First-principles data

La$_7$Os$_4$C$_9$ in #12, r2SCAN-relaxed structure, b < c < a
functional: r2SCAN + SOC
product ρλ of resistivity and mean free path (constant mean free path, from the conductivity's mean over directions): 65.4 ×10⁻¹⁶ Ω m²

Ni$_2$HfGa in #225, relaxed using the r2SCAN functional
functional: r²SCAN
product ρλ of resistivity and mean free path (constant mean free path): 10.2 ×10⁻¹⁶ Ω m²

bcc Li
functional: HSE
remark: not checked against measurements
product ρλ of resistivity and mean free path (constant mean free path): 9.67 ×10⁻¹⁶ Ω m²

stannite Cu₂HgSnTe₄, r2SCAN-optimized geometry
functional: r2SCAN + SOC
remark: without dispersion, so weakly bound layers or chains may lie too far apart; its Fermi surface is small, so slight doping could change this greatly; it has a gap, or nearly one, in some functional, so may be no metal
product ρλ of resistivity and mean free path (constant mean free path, along a): 443 ×10⁻¹⁶ Ω m²
product ρλ of resistivity and mean free path (constant mean free path, along c): 462 ×10⁻¹⁶ Ω m²
product ρλ of resistivity and mean free path (constant mean free path, from the conductivity's mean over directions): 449 ×10⁻¹⁶ Ω m²

NaHg in Cmcm, r2SCAN structure, axes c < a < b
functional: GGA-PBEsol
product ρλ of resistivity and mean free path (constant mean free path, along a): 15.3 ×10⁻¹⁶ Ω m²
product ρλ of resistivity and mean free path (constant mean free path, along b): 31.6 ×10⁻¹⁶ Ω m²
product ρλ of resistivity and mean free path (constant mean free path, along c): 13.6 ×10⁻¹⁶ Ω m²
product ρλ of resistivity and mean free path (constant mean free path, from the conductivity's mean over directions): 17.6 ×10⁻¹⁶ Ω m²

CaAuIn in #62, r2SCAN-relaxed structure, b < a < c
functional: LAK
product ρλ of resistivity and mean free path (constant mean free path, along a): 33.6 ×10⁻¹⁶ Ω m²
product ρλ of resistivity and mean free path (constant mean free path, along b): 17.7 ×10⁻¹⁶ Ω m²
product ρλ of resistivity and mean free path (constant mean free path, along c): 20.3 ×10⁻¹⁶ Ω m²
product ρλ of resistivity and mean free path (constant mean free path, from the conductivity's mean over directions): 22.1 ×10⁻¹⁶ Ω m²

Zr$_3$Cu$_4$Si$_4$ in #71, relaxed using the r2SCAN functional, a the shortest axis and c the longest
functional: r2SCAN + SOC
product ρλ of resistivity and mean free path (constant mean free path, along a): 23.0 ×10⁻¹⁶ Ω m²
product ρλ of resistivity and mean free path (constant mean free path, along b): 14.1 ×10⁻¹⁶ Ω m²
product ρλ of resistivity and mean free path (constant mean free path, along c): 20.1 ×10⁻¹⁶ Ω m²
product ρλ of resistivity and mean free path (constant mean free path, from the conductivity's mean over directions): 18.3 ×10⁻¹⁶ Ω m²

ZrPd$_2$ in #139, relaxed using the r2SCAN functional
functional: LAK
remark: the lattice has imaginary phonons at 295 K in one or more functionals
product ρλ of resistivity and mean free path (constant mean free path, along a): 11.4 ×10⁻¹⁶ Ω m²
product ρλ of resistivity and mean free path (constant mean free path, along c): 22.4 ×10⁻¹⁶ Ω m²
product ρλ of resistivity and mean free path (constant mean free path, from the conductivity's mean over directions): 13.6 ×10⁻¹⁶ Ω m²

Ga in Cmcm, r2SCAN structure, axes a < c < b
functional: LAK
remark: the lattice has imaginary phonons at 295 K in one or more functionals
product ρλ of resistivity and mean free path (constant mean free path, along a): 8.77 ×10⁻¹⁶ Ω m²
product ρλ of resistivity and mean free path (constant mean free path, along b): 8.54 ×10⁻¹⁶ Ω m²
product ρλ of resistivity and mean free path (constant mean free path, along c): 5.64 ×10⁻¹⁶ Ω m²
product ρλ of resistivity and mean free path (constant mean free path, from the conductivity's mean over directions): 7.34 ×10⁻¹⁶ Ω m²

Nb$_5$N$_6$ in #193, relaxed using the r2SCAN functional
functional: LAK
product ρλ of resistivity and mean free path (constant mean free path, along a): 21.0 ×10⁻¹⁶ Ω m²
product ρλ of resistivity and mean free path (constant mean free path, along c): 15.0 ×10⁻¹⁶ Ω m²
product ρλ of resistivity and mean free path (constant mean free path, from the conductivity's mean over directions): 18.5 ×10⁻¹⁶ Ω m²

paolovite (Pd$_2$Sn), r2SCAN-relaxed structure, b < a < c
functional: r2SCAN + SOC
product ρλ of resistivity and mean free path (constant mean free path, along a): 14.0 ×10⁻¹⁶ Ω m²
product ρλ of resistivity and mean free path (constant mean free path, along b): 12.2 ×10⁻¹⁶ Ω m²
product ρλ of resistivity and mean free path (constant mean free path, along c): 18.1 ×10⁻¹⁶ Ω m²
product ρλ of resistivity and mean free path (constant mean free path, from the conductivity's mean over directions): 14.4 ×10⁻¹⁶ Ω m²

Heusler LiAg$_2$In
functional: LAK
remark: not checked against measurements
product ρλ of resistivity and mean free path (constant mean free path): 9.48 ×10⁻¹⁶ Ω m²

La$_3$Ru$_8$B$_6$ in #69, relaxed using the r2SCAN functional, a the shortest axis and c the longest
functional: r2SCAN + SOC
product ρλ of resistivity and mean free path (constant mean free path, along a): 11.7 ×10⁻¹⁶ Ω m²
product ρλ of resistivity and mean free path (constant mean free path, along b): 20.6 ×10⁻¹⁶ Ω m²
product ρλ of resistivity and mean free path (constant mean free path, along c): 20.7 ×10⁻¹⁶ Ω m²
product ρλ of resistivity and mean free path (constant mean free path, from the conductivity's mean over directions): 16.4 ×10⁻¹⁶ Ω m²

Lu$_3$Ir in #62, relaxed using the r2SCAN functional, c the shortest axis and b the longest
functional: HSE
product ρλ of resistivity and mean free path (constant mean free path, along a): 34.5 ×10⁻¹⁶ Ω m²
product ρλ of resistivity and mean free path (constant mean free path, along b): 25.0 ×10⁻¹⁶ Ω m²
product ρλ of resistivity and mean free path (constant mean free path, along c): 27.5 ×10⁻¹⁶ Ω m²
product ρλ of resistivity and mean free path (constant mean free path, from the conductivity's mean over directions): 28.5 ×10⁻¹⁶ Ω m²

La$_2$PI$_2$ in #164, relaxed using the r2SCAN functional
functional: HSE
remark: without dispersion, so weakly bound layers or chains may lie too far apart
product ρλ of resistivity and mean free path (constant mean free path, along a): 25.5 ×10⁻¹⁶ Ω m²
product ρλ of resistivity and mean free path (constant mean free path, along c): 2230 ×10⁻¹⁶ Ω m²
product ρλ of resistivity and mean free path (constant mean free path, from the conductivity's mean over directions): 38.0 ×10⁻¹⁶ Ω m²

CaGa4 in I4/mmm, r2SCAN structure
functional: LAK
product ρλ of resistivity and mean free path (constant mean free path, along a): 16.4 ×10⁻¹⁶ Ω m²
product ρλ of resistivity and mean free path (constant mean free path, along c): 51.8 ×10⁻¹⁶ Ω m²
product ρλ of resistivity and mean free path (constant mean free path, from the conductivity's mean over directions): 21.2 ×10⁻¹⁶ Ω m²

Sr$_2$Cu$_2$O$_5$ in #55, relaxed using the r2SCAN functional, c the shortest axis and b the longest
functional: LAK
remark: it has a gap, or nearly one, in some functional, so may be no metal
product ρλ of resistivity and mean free path (constant mean free path, along a): 113 ×10⁻¹⁶ Ω m²
product ρλ of resistivity and mean free path (constant mean free path, along b): 170 ×10⁻¹⁶ Ω m²
product ρλ of resistivity and mean free path (constant mean free path, along c): 50.8 ×10⁻¹⁶ Ω m²
product ρλ of resistivity and mean free path (constant mean free path, from the conductivity's mean over directions): 87.1 ×10⁻¹⁶ Ω m²

La$_{10}$Si$_8$O$_3$ in #191, relaxed using the r2SCAN functional
functional: r²SCAN
product ρλ of resistivity and mean free path (constant mean free path, along a): 39.1 ×10⁻¹⁶ Ω m²
product ρλ of resistivity and mean free path (constant mean free path, along c): 32.2 ×10⁻¹⁶ Ω m²
product ρλ of resistivity and mean free path (constant mean free path, from the conductivity's mean over directions): 36.5 ×10⁻¹⁶ Ω m²

Re$_3$B in #63
functional: TASK
remark: not checked against measurements; the lattice has imaginary phonons at 295 K in one or more functionals
product ρλ of resistivity and mean free path (constant mean free path, along a): 7.28 ×10⁻¹⁶ Ω m²
product ρλ of resistivity and mean free path (constant mean free path, along b): 16.1 ×10⁻¹⁶ Ω m²
product ρλ of resistivity and mean free path (constant mean free path, along c): 8.32 ×10⁻¹⁶ Ω m²
product ρλ of resistivity and mean free path (constant mean free path, averaged over directions): 9.38 ×10⁻¹⁶ Ω m²

Ni$_{13}$In$_9$ in #12, r2SCAN-relaxed structure, b < c < a
functional: GGA-PBEsol
product ρλ of resistivity and mean free path (constant mean free path, from the conductivity's mean over directions): 16.6 ×10⁻¹⁶ Ω m²

SrNi2P2 in I4/mmm, r2SCAN structure
functional: GGA-PBEsol
product ρλ of resistivity and mean free path (constant mean free path, along a): 8.30 ×10⁻¹⁶ Ω m²
product ρλ of resistivity and mean free path (constant mean free path, along c): 21.8 ×10⁻¹⁶ Ω m²
product ρλ of resistivity and mean free path (constant mean free path, from the conductivity's mean over directions): 10.5 ×10⁻¹⁶ Ω m²

hcp Ti
functional: r2SCAN (VASP)
remark: not checked against measurements; the lattice has imaginary phonons at 295 K in one or more functionals
product ρλ of resistivity and mean free path (constant mean free path, along a): 13.0 ×10⁻¹⁶ Ω m²
product ρλ of resistivity and mean free path (constant mean free path, along c): 10.5 ×10⁻¹⁶ Ω m²
product ρλ of resistivity and mean free path (constant mean free path, averaged over directions): 12.1 ×10⁻¹⁶ Ω m²

A15 Mo$_3$Al, relaxed using the r2SCAN functional
functional: HSE
product ρλ of resistivity and mean free path (constant mean free path): 14.2 ×10⁻¹⁶ Ω m²

CaRh$_2$Ge$_2$ in #139
functional: TASK
remark: not checked against measurements
product ρλ of resistivity and mean free path (constant mean free path, along a): 20.6 ×10⁻¹⁶ Ω m²
product ρλ of resistivity and mean free path (constant mean free path, along c): 14.7 ×10⁻¹⁶ Ω m²
product ρλ of resistivity and mean free path (constant mean free path, averaged over directions): 18.2 ×10⁻¹⁶ Ω m²